We ran HSE on the (1 0 0) AlZn2Ti5 surface (space group I4/mmm, no. 139) (thickness t = 9.9 Å) (remark: doubtful: it includes the strain energy of another functional's geometry) and found that its surface energy per unit area is 1.9 J m⁻².